First-principles data

clean (11-20) surface of GaN, neutral P atom on N's site, in-plane supercell area 1.14 nm² / r²SCAN+rVV10 / average bond length between P in the outermost atomic layer and its host neighbors: 2.31 angstrom / average phosphorus–host bond length (phosphorus in the second atomic layer): 2.23 angstrom / bond length averaged over all bonds from a third-atomic-layer P atom to the host lattice: 2.22 angstrom / mean P-host bond length, fourth atomic layer: 2.21 angstrom / mean length of the P atom's bonds to the host in the fifth atomic layer: 2.20 angstrom